DFT results

We ran r2SCAN+U on BaMn3O4 (I-42m) and found that its formation energy is -2.13 eV/atom. When Fe2O3 (#62) is calculated with PBE, the formation energy is -1.25 eV/atom. Experiment gives Fe2O3 (R-3c) a formation enthalpy of -824.2 kJ/mol. When Na2HgO2 (#139) is calculated with PBE, the formation energy is -1.08 eV/atom. When grimaldiite (CrO2H) (#166) is calculated with r2SCAN, the formation energy is -1.92 eV/atom. As measured, Cr2O3(H2O) (phase not stated) has a formation enthalpy of -358 kcal/mol (298 K).